Computed values

With r2SCAN+rVV10, we obtain for FeCd15Sn16As24P8 in No. 1 a bulk modulus of 60 GPa.
With r2SCAN+rVV10, we obtain for AgAlSnSe4 in I-4 a bulk modulus of 35 GPa.